Calculated properties

Within harmonic transition-state theory on optB88-vdW//rev-vdW-DF2, the reaction Ni(CH2CHCH2)(Cp)* + O* → Ni(Cp)* + CH2CHCH2O* on Ni(111) (remark: the same calculation in rev-vdW-DF2 missed its lab check on barriers; the path may rise further; only an estimate, as no saddle converged) is found to have a log10 of the forward rate constant in s⁻¹ (200 °C, per site at unit coverages) of 7.7, a log10 of the forward rate constant in s⁻¹ (300 °C, per site at unit coverages) of 8.4, a log10 of the forward rate constant in s⁻¹ (400 °C, per site at unit coverages) of 8.9 and a log10 of the backward rate constant in s⁻¹ (300 °C, per site at unit coverages) of 1.6.
Within binary-encounter-Bethe (BEB) theory on Hartree-Fock orbitals with an ωB97M-V threshold, gaseous NH (name: imidogen) (remark: this method missed its lab check) is found to have a peak total electron-impact ionization cross section of 2.10 Å².
An O atom (bonded to 3 Ga; 3.41 Å from the defect) at interstitial H (charge -1; as a hydroxyl; nearest metals Ga at 2.4 Å, Ga at 2.4 Å, Ga at 2.7 Å, Zn at 2.8 Å and Ga at 3.1 Å) in amorphous Ga-Zn oxide (Ga:Zn = 2:1) was studied in HSE06 on r2SCAN geometries (remark: such values missed their lab check; a learned potential made the glass; metals trap two of the electrons; includes a lasting rearrangement of the glass), where its quadrupole coupling C_Q of ¹⁷O equals 6.17 MHz.
the Mo/o-HfO2/Mo stack in short circuit ((001)-oriented Pca2_1 film, (110)-oriented metal) (8 cation planes thick, bcc Mo strained to fit the film, abrupt single-domain model, polarization counted from cubic fluorite, with 1/2 O removed for each outermost cation at its top interface, polarized toward the top interface) was studied in r2SCAN+rVV10 (remark: not checked against measurements), where its out-of-plane zero-field polarization of the structure in the film's middle (counted from cubic fluorite) equals 48.0 μC/cm², its electric displacement field in the film's middle equals 46.1 μC/cm², its out-of-plane strain in the film's middle (relative to the bulk at the same in-plane lattice) equals 0.1 % and its mean out-of-plane polar cation-anion offset in the bulk equals 0.29 Å.
Within harmonic transition-state theory on r2SCAN+rVV10//rev-vdW-DF2, hydrogen loss from adsorbed NH3 (NH3* → NH2* + H*) on the Ru(0001) slab carrying 1.9 preadsorbed C5H4Me groups per nm² (supercell area of 1.59 nm²) (remark: the same calculation in rev-vdW-DF2 missed its lab check on clean surfaces' barriers) is found to have a log10 of the forward rate constant in s⁻¹ (200 °C) of 3.5, a log10 of the forward rate constant in s⁻¹ (300 °C) of 5.1, a log10 of the forward rate constant in s⁻¹ (400 °C) of 6.3 and a log10 of the backward rate constant in s⁻¹ (300 °C, per site at unit coverages) of 0.9.
The etch step *GaBr + Br2(g) → *GaBr-Br + Br (on 1 As), where Br is shared with Ga (Br2 splitting its Br-Br bond; once the site has reacted with 1 Br2) on (110) face of GaAs with no preadsorbed species (cell area 1.35 nm²) was studied in HSE06-D3(BJ)//r2SCAN+rVV10 (remark: not checked against measurements), where its adsorption energy before reaction (negative if bound) equals -0.84 eV and its reaction energy (from the separated reactants to the product) equals -1.71 eV.
the aqueous SiF3-Ge(SiH3)3 + F⁻ reaction (Si–Ge cleavage, SiGe cluster model) (3 additional explicit water molecules, 1 M etchant, associative mechanism) was studied in LC-ωPBE-D3(BJ)/SMD//B3LYP-D4 (remark: this method missed its lab check; the change with temperature is unreliable; rough, as its top isn't a saddle; ωB97M-V's barriers for Ge and SiGe are far above those from measured etch rates), where its log10 of the Eyring rate per bond in s⁻¹ (80 °C, 1 mol/L of etchant) equals 6.7.
an extra Ge atom in amorphous TiB2 (relaxed from the largest voids, mean over sites) was studied in RPBE on r2SCAN geometries (remark: the same calculation in r2SCAN missed its lab check; a learned potential made the glass; other atoms move most in some hops; the glass settled further at some sites; an estimate, as the glass settled further at some sites; some hops end in hardly any well; some hops don't start from their lowest state; single hops understate the barrier to diffusion), where its solution energy at the easiest hop's saddle (against bulk Ge) equals 2.82 eV.
an intermediate of the gas-phase ligand exchange Al(CH3)2Cl + Al(N(CH3)2)3 → Al(N(CH3)2)(CH3)2 + Al(N(CH3)2)2Cl (singlet, with both the old and the new bonds) was studied in PBE0-D3(BJ)//ωB97X-D3(BJ) (remark: not checked against measurements), where its enthalpy at 298 K relative to the separated reactants equals -180.2 kJ/mol.
Within optB88-vdW//rev-vdW-DF2, the dissociation of adsorbed Si2H6 into adsorbed SiH3SiH2 and H on CH2CHCH2-precovered Ni/Si-terminated NiSi(111) (1.7 CH2CHCH2/nm²) (supercell area of 1.16 nm²) (remark: not checked against measurements; an adsorbed state may be short-lived; it may split as it lands) is found to have a reaction energy (each species adsorbed separately) of -1.10 eV.
N penetration into C49-TiSi2 through its Si-terminated (021) surface (axes a < c < b, 1.2 N atoms/nm², from its most stable site up to 2.37 Å deep to that 2.37 to 4.73 Å deep) was studied in RPBE + harmonic transition-state theory on rescaled rev-vdW-DF2 geometries and vibrations (remark: not checked against measurements; the real surface would probably be partly covered by its own adatoms), where its log10 of the rate constant in s⁻¹ (200 °C) equals -3.1, its log10 of the rate constant in s⁻¹ (300 °C) equals -0.3 and its log10 of the rate constant in s⁻¹ (400 °C) equals 1.7.
Within DD-PBE0, interstitial O in amorphous In-Ga-O with an In/Ga atomic ratio of 1/1 (site stable as a peroxide at charge 0, O coordinated by Ga (1.94 Å) and In (2.27 Å), its partner O by Ga (1.89 Å) and Ga (2.07 Å), with EF at the CBM and the chemical potential taken from ½O2) (remark: a learned potential made the glass; not checked against measurements, and a related check on crystals missed; one site in one model) is found to have a formation energy (charge 0) of 0.80 eV and a formation energy (charge -2) of -1.25 eV.
substitutional N on an O site with added H near the amorphous Al2O3/amorphous InGaZnO4 interface (in the amorphous InGaZnO4, 0.6 Å away from interface 2) was studied in r2SCAN (remark: one site in one model; the passivant doesn't stay bonded at the defect; not checked against measurements), where its binding energy (positive if bound) relative to a free H atom (charge +1 before and after) equals 3.54 eV.
Within r2SCAN, a single Ar atom inserted into amorphous Ta2N (in one cell, at the highest saddle of the easiest endless path, with nearby atoms Ta 2.38, Ta 2.41, Ta 2.42, N 2.52, Ta 2.56, N 2.58, N 2.73 Å away) (remark: a learned potential made the glass) is found to have a Bader charge of Ar of -0.28 e, a rough partial volume of Ar of 22.7 Å³ and a largest displacement of a host atom (one of N) of 1.00 Å.
Within r2SCAN, V_O with added F near the a-Al2O3/a-SiO2 interface (in the amorphous Al2O3, 0.5 Å away from interface 2) (remark: one site in one model; not checked against measurements) is found to have a binding energy (positive if bound) relative to interstitial F 5.1 Å into the amorphous Al2O3 (Fermi level at the CBM of amorphous Al2O3) of -0.55 eV.
Within r2SCAN-D4/SMD//B3LYP-D4 with 12 explicit outer waters, the formation of [Mo(C2H3O2)(H2O)5]²⁺ from [Mo(H2O)6]³⁺ and C2H3O2⁻ in aqueous solution with release of H2O (ligand, in any protonation state: acetate) (remark: the same calculation in ωB97M-V/SMD missed its lab check; the method's mean absolute error on like measurements is 2.9 log units) is found to have a log10 of the binding constant at 25 °C of 7.5.